DFT results

An O atom (bonded to 1 In, 1 Ga and 2 Zn; 3.02 Å from the defect) at interstitial H (charge -1; as H on metal; nearest metals Zn at 1.6 Å, Zn at 1.7 Å, Zn at 2.5 Å, Zn at 2.9 Å and Zn at 3.1 Å) in underdense amorphous InGaZnO4 of density 5.53 g/cm³ was studied in LAK on r²SCAN geometries (remark: such values missed their lab check; a learned potential made the glass; usually not the lowest form at this charge; includes a lasting rearrangement of the glass), where its quadrupole coupling C_Q of ¹⁷O equals 1.62 MHz.
Within RPBE//rev-vdW-DF2, CH3C(CH)C(CH2)CH3(a) → CH3C(C)C(CH2)CH3(a) + H(a) on the (110) face of CsCl-prototype RuSi terminated by both Ru and Si (remark: not checked against measurements) is found to have a reaction energy (each species adsorbed separately) of 0.29 eV.
Within transition-state theory on HSE06-D3(BJ)//r²SCAN+rVV10, SiH4 adsorbed on H-terminated Si(110) (one H per top-layer Si atom) (slab cell with a surface area of 1.25 nm²) (remark: not checked against measurements) is found to have a log10 of the rate constant of molecular desorption in s⁻¹ (150 °C) of 12.2, a log10 of the rate constant of molecular desorption in s⁻¹ (250 °C) of 12.4, a log10 of the rate constant of molecular desorption in s⁻¹ (350 °C) of 12.6 and a log10 of the rate constant of molecular desorption in s⁻¹ (450 °C) of 12.7.
H2O* + F* → HF* + OH* on Ru(0001) was studied in harmonic transition-state theory on rev-vdW-DF2 (remark: this method missed its lab check on barriers; a lower minimum lies just before the saddle), where its log10 of the forward rate constant in s⁻¹ (200 °C, per site at unit coverages) equals 10.1, its log10 of the forward rate constant in s⁻¹ (300 °C, per site at unit coverages) equals 10.5 and its log10 of the forward rate constant in s⁻¹ (400 °C, per site at unit coverages) equals 10.9.
the aqueous conversion of [Ce(HPO4)(H2O)8]⁺ (tricapped trigonal prismatic, doublet, ligand bound by 1 phosphoryl O, protonated at phosphoryl O) to [Ce(HPO4)(H2O)7]⁺ (dodecahedral, doublet, ligand bound by 1 phosphoryl O, protonated at phosphoryl O) (balanced by liquid water; ligand, in any protonation state: phosphate) was studied in ωB97M-V/SMD//B3LYP-D4 with 12 explicit outer waters and a learned potential's vibrations (remark: not checked against measurements; unsure by about 10 kJ/mol), where its standard Gibbs energy change at 25 °C equals 12.0 kJ/mol.
Within DD-r²SCAN, Al on Mg's site next to interstitial H in MgO (Fm-3m) (in its lowest form at each charge) (remark: not checked against measurements) is found to have a lowest principal value of the elastic dipole (positive if it expands the crystal) (charge 0) of 4.2 eV, a middle principal value of the elastic dipole (positive if it expands the crystal) (charge 0) of 5.8 eV and a highest principal value of the elastic dipole (positive if it expands the crystal) (charge 0) of 12.0 eV.
an isolated Ag⁰–Tl⁰ atom pair (in the lowest electronic state located) was studied in scalar-relativistic r²SCAN, where its energy of the next electron configuration found above the lowest (1.5 Å apart) equals 0.47 eV, its energy of the next electron configuration found above the lowest (1.6 Å apart) equals 0.02 eV, its energy of the next electron configuration found above the lowest (1.8 Å apart) equals 0.56 eV and its energy of the next electron configuration found above the lowest (2 Å apart) equals 0.90 eV.
Within scalar-relativistic MP2, an isolated P⁰–Mn⁰ atom pair (lowest-energy electronic solution found, head-on encounter, energy as ECM) (remark: not checked against measurements) is found to have a distance of closest approach (at 1000 eV) of 0.4572 Å and a distance of closest approach (at 3000 eV) of 0.3015 Å.
Within r²SCAN on r²SCAN+rVV10 geometries, a surface N atom (bonded to 2 H and Si, and to Ga of the adsorbate; donating an H bond to N; level with the adsorbate-free surface's top heavy atom) beside the adsorbed product of the step N-GaEt2* + NH3 → N-GaEt(NH2)* + C2H6 (earlier: GaEt3 binds at N-H and loses Et as C2H6) on β-Si3N4 (0001) with surface densities of 6.0 nm⁻² for NH2 and 6.0 nm⁻² for NH (adsorbate coverage of 0.67 per nm²) (remark: the product may have lower forms) is found to have a Bader charge of N (ground state) of -1.61 e and a Bader charge of N (with the core hole, counting its charge) of -1.44 e.
Within PBEsol + Landauer transport, a Σ17(410) symmetric grain boundary with a [001] tilt axis in FCC Rh (remark: the same calculation in r2SCAN missed its lab check) is found to have a specific resistance of 0.414 fΩ m², a mean electron reflection probability of 49.4 % and a Landauer conductance per area of 1.191 ×10¹⁵ S/m².
Within r²SCAN + T-matrix and Boltzmann transport, P on Hf's site in monoclinic HfO2 (P21/c) (charge -1, P relaxed off the site, no free-carrier scattering, 1e20 defects/cm³, averaged over directions) (remark: this method missed its lab check on dopants that give free carriers; the defect's scattering is probably a little low; the host's anharmonic force constants fit less well than usual) is found to have a lattice thermal conductivity at 300 K (free paths limited by boundaries to 20 nm) of 4.67 W/(m K), a lattice thermal conductivity at 300 K (free paths limited by boundaries to 100 nm) of 7.04 W/(m K) and a lattice thermal conductivity at 300 K (free paths limited by boundaries to 1000 nm) of 9.72 W/(m K).
An In atom (bonded to 6 O; 3.99 Å from the defect) at an O vacancy (charge +2; the missing O was bonded to 3 In and 1 Zn; nearest metals In at 2.4 Å, In at 2.5 Å, Zn at 2.7 Å, In at 2.9 Å and Zn at 3.1 Å) in In-Ga-Zn oxide (amorphous, 5:1:6 metal atomic ratio) was studied in HSE06 on r²SCAN geometries (remark: such values missed their lab check, which had only other elements; a learned potential made the glass; the sign means little, as η is near 1), where its quadrupole coupling C_Q of ¹¹⁵In equals -168 MHz.
Within HSE06 + transition-state theory with r²SCAN prefactors, an O vacancy in amorphous In-Ga-Zn oxide (In:Ga:Zn = 1:3:6) (154-atom sample no. 5) (remark: a learned potential made the glass; not checked against measurements) is found to have an activation energy of the defect's diffusivity (charge +2, 100 to 400 °C) of 1.61 eV and a log10 of the diffusivity's Arrhenius prefactor in cm²/s (charge +2, 100 to 400 °C) of -1.1.
A substitutional silicon impurity at the oxygen site (SiO) in ferroelectric NbLiO3 was studied in DD-RSH-CAM, where its distance from the Si atom to its nearest neighbour, O (charge +6) equals 1.77 Å, its displacement of the Si atom from the lattice site (charge +6) equals 3.21 Å, its distance from the Si atom to its nearest neighbour, O (charge +4) equals 1.76 Å, its displacement of the Si atom from the lattice site (charge +4) equals 2.10 Å, its distance from the Si atom to its nearest neighbour, O (charge +3) equals 1.76 Å and its displacement of the Si atom from the lattice site (charge +3) equals 2.09 Å.
the reaction cyclo[C(CC)CCH(O)CCHCH]* → cyclo[CCCH(O)CCHCH]* + C2* on Mo(111) was studied in optB88-vdW//rev-vdW-DF2 (remark: not checked against measurements), where its reaction energy (each species adsorbed separately) equals 0.04 eV.
substitutional Ge_(1−x)In_x (Fd-3m, x = 3.12%, [In] = 1.4×10²¹ cm⁻³) (periodic neutral impurities, r2SCAN lattice of the undoped host, spin-orbit coupling neglected, conduction band minimum taken at the L point) was studied in HSE06 on r²SCAN geometries (remark: not checked against measurements), where its Fermi level below the valence band edge (undoped host with as many holes in rigid bands) equals 0.489 eV and its density of states at the Fermi level (undoped host with as many holes in rigid bands) equals 4.7e+21 per eV per cm³.